Simulation summary

- amorphous In-Ga-Zn-O (In:Ga:Zn = 1:1:4), O atom (bonded to 1 Ga and 3 Zn; 2.90 Å from the defect) at an O vacancy (charge 0; the missing O was bonded to 1 In and 3 Zn; nearest metals Zn at 1.5 Å, Zn at 1.7 Å, In at 1.9 Å, Zn at 2.5 Å and Zn at 3.6 Å): r²SCAN (remark: not checked against measurements; a learned potential made the glass; with the core hole its sign may differ) initial-state oxygen 1s core-electron binding energy minus its mean value in the film without defects 0.07 eV, defect-induced initial-state shift in the O 1s binding energy of the same atom -0.03 eV
- clean Ru(0001) surface, reaction AlMe3 → C3H8Al* + H* (by C-H scission; AlMe3 = trimethylaluminium) at a full inhibitor layer of (dimethylamino)trimethylsilane (bound by SiMe3(NMe2) → SiC5H14N* + ½ H2; 1.9 per nm²), 1.57 nm² supercell: optB88-vdW//r2SCAN+rVV10 (remark: not checked against measurements; from a constrained structure, not a true saddle; the inhibitors move aside, over an unknown barrier; the top may be a constrained point on the way into the layer) apparent barrier (transition state vs. separated reactants) -0.28 eV, transition-state energy difference between the inhibited and uninhibited surfaces (inhibited − uninhibited, each at its best site) 0.82 eV
- C2/m β-Ga<sub>2</sub>O<sub>3</sub> with 5.56% Cl-for-O substitution (3.2×10²¹ dopants per cm³), periodic array of neutral dopants, site beside 3 Ga (1 of them tetrahedral), at the undoped r2SCAN lattice, no spin-orbit coupling: HSE06 on r2SCAN geometries (remark: this method missed its lab check) computed change in the gap between the host-like VBM and CBM on doping -0.301 eV
- zinc-blende GeSi, point defect Ni<sub>Ge</sub>: DD-RSH-CAM (remark: less sure for a partly filled d or f shell; this method missed its lab check) acceptor level (0/-) above E<sub>v</sub> 0.20 eV, acceptor level (0/-) below E<sub>c</sub> 0.80 eV
- aluminium nitride (P6<sub>3</sub>mc, no. 186), periodically ordered alloy containing 1 C_N per 8 N lattice sites, wurtzite structure, neutral Al8N7C cell of symmetry Cm, in shear on (10-10) along [-12-10], other stresses relaxed: RPBE (remark: not checked against measurements; the magnetic moment jumps along the path; the cell distorts with no load, and only one orientation of that was followed; earlier instabilities weren't tested) τ<sub>ideal</sub> (true shear stress, first peak) 14.9 GPa, engineering shear strain at peak shear stress 22.8 %, solute-induced relative change in the ideal shear strength (ISS) of the host -17.1 %
- c-elemental silicon, Zn<sub>Si</sub>–Zn<sub>Si</sub> pair, charge 0, spin 1, about D3d symmetry, nucleus: Si with 4 Si at 2.35 to 2.36 Å, 5.87 Å from the atom with the most spin, mean of 12 alike: DD-PBE0 on HSE06 geometries (remark: the ground state is unsure; probably depends on the cell's size; the isotropic part lacks core polarization) isotropic part of the ²⁹Si hyperfine tensor -0.19 MHz, ²⁹Si anisotropic hyperfine parameter b (with A∥ = a + 2b) -0.55 MHz
- the gas-phase reaction Al(dmap)I2 → Al(CH3)I2 + CH3N(CH3)CH2CHO, dmap: 1-dimethylamino-2-propoxide: CCSD(T)//PBE0-D3(BJ) (remark: not checked against measurements) ΔH<sub>rxn</sub> at 298 K 305.0 kJ/mol
- amorphous In-Ga-Zn-O (In:Ga:Zn = 1:3:2), O atom (neighbours Ga at 1.82 Å (which has 4 O), Zn at 1.94 Å (4 O), Ga at 1.97 Å (4 O); 2.6 Å from the defect) at interstitial H (charge -1; as H on metal; nearest metals Ga at 1.6 Å, Zn at 1.8 Å, Ga at 3.0 Å, Ga at 3.3 Å and Zn at 3.4 Å): HSE06 ΔSCF on r2SCAN geometries (remark: not checked against measurements; a learned potential made the glass; usually not the lowest form at this charge; without the cell's charged background, about 0.2 eV higher per unit of positive charge) XPS chemical shift ΔE<sub>b</sub> of the O 1s level relative to its mean in the defect-free film -0.18 eV
- V_O near the Al<sub>2</sub>O<sub>3</sub>/4H-SiC(0001) interface, 4.3 Å from the C-face 4H-SiC (000-1) interface (interface 2) into the amorphous Al<sub>2</sub>O<sub>3</sub>, bonded to 3 Al: HISS (remark: one site in one model; a metastable level in HSE06; not converged with the cell's size; a lower structure may be missing; the same calculation in HSE06 missed its lab check) (+2/+1) charge transition level above the VBM of 4H-SiC 1.95 eV
- monatomic hydrogen adsorbed on the Si-terminated (112) facet of tetragonal-phase MoSi<sub>2</sub> after adsorption of 7.3 nitrogen atoms per square nanometer, surface cell area 1.24 nm²: rev-vdW-DF2 (remark: the surface itself rearranges; the layer has a lower arrangement that the search missed; may include a further rebuilding of the surface) total net Bader charge summed over the adsorbate atoms -0.62 e, work-function difference between the surface with and without the adsorbate 0.06 eV, maximum harmonic vibrational wavenumber of the adsorbate 2090 cm⁻¹
- 4H-SiC (P63mc), interstitial Si, in its lowest form at each charge: DD-r2SCAN (remark: not checked against measurements) transition level (0/2-) above E<sub>v</sub> 3.29 eV, pressure coefficient of the (0/-2) transition level relative to the valence band maximum 19 meV/GPa, pressure derivative of the (0/-2) level depth below the conduction-band minimum -16 meV/GPa
- self-trapped holes (a peroxide at charge +2) in amorphous Ga-Zn oxide (Ga:Zn = 2:1), on atoms within a few Å of an O site at the top of the valence band, originally bonded to Ga at 1.82 Å, Zn at 1.90 Å, Zn at 1.94 Å: HSE06 (relaxed in HSE06) (remark: a learned potential made the glass; not checked against measurements, and a related check on crystals missed; one site in one model; a lower form of another sort isn't counted) double donor level (2+/+) below E<sub>c</sub> 1.67 eV, donor level (+/0) below E<sub>c</sub> 2.89 eV, double donor level (2+/+) above E<sub>v</sub> 1.62 eV, donor level (+/0) above E<sub>v</sub> 0.40 eV
- TiSi2 (Cmcm), P on Si's site, the 4c Si site whose nearest neighbor is Si at 2.51 Å: r2SCAN + defect scattering theory (remark: not checked against measurements) direction-averaged residual resistivity per atomic percent in the dilute limit 3.78 μΩ cm per at.%, dilute-limit defect resistivity per at.% for current along a 1.63 μΩ cm per at.%, Δρ<sub>0</sub>,b/c in the dilute limit 8.29 μΩ cm per at.%, dilute-limit defect resistivity per at.% for current along c 1.43 μΩ cm per at.%
- phosphosilicate glass with one P to eight Si (modelled as Si32P4O74), one CO2 molecule, at one cell's bottleneck, in a ring of 7 Si, 1 P and 8 O atoms, centred 2.04 Å from the nearest atom of the undisturbed glass, closest contact C to O 2.48 Å: transition-state theory on r2SCAN+rVV10 (remark: not checked against measurements; the glass is a bond-switching model; uncertain by an order of magnitude or more; a real film may be far more permeable) decimal logarithm of the permeability P (mol m⁻¹ s⁻¹ Pa⁻¹) of that simulation cell in the dilute-gas limit at 200 °C -26.4, decimal logarithm of the permeability P (mol m⁻¹ s⁻¹ Pa⁻¹) of that simulation cell in the dilute-gas limit at 400 °C -23.1, decimal logarithm of the permeability P (mol m⁻¹ s⁻¹ Pa⁻¹) of that simulation cell in the dilute-gas limit at 900 °C -19.7
- gaseous RhH(CO), name: carbonylhydridorhodium: ωB97M-V//ωB97X-D3(BJ) Rh-centred 5s character of the orbital holding the additional electron in the structurally relaxed anion 49 %, Rh-centred 4d character of the orbital holding the additional electron in the structurally relaxed anion 43 %, H-centred 1s character of the orbital holding the additional electron in the structurally relaxed anion 5 %, rms radius of the anion orbital holding the extra electron after geometry relaxation 1.7 angstrom
- amorphous In-Ga-Zn-O (In:Ga:Zn = 2:1:3), In atom (bonded to 5 O; to 6 O without the defect; 3.77 Å from the defect) at an O vacancy holding one H (charge -1; as H on metal; the missing O was bonded to 1 In and 2 Zn; nearest metals Zn at 1.9 Å, Zn at 2.2 Å, In at 2.4 Å, In at 2.8 Å and Zn at 3.1 Å): r²SCAN (remark: not checked against measurements; a learned potential made the glass; it may ionize in a larger cell; metals trap two of the electrons, and in HSE06 such forms are almost never as stable as charge +1; without the cell's charged background, about 0.2 eV higher per unit of positive charge; with the core hole its sign may differ) initial-state indium 1s core-electron binding energy minus its mean value in the film without defects 0.27 eV, defect-induced initial-state shift in the In 1s binding energy of the same atom 0.45 eV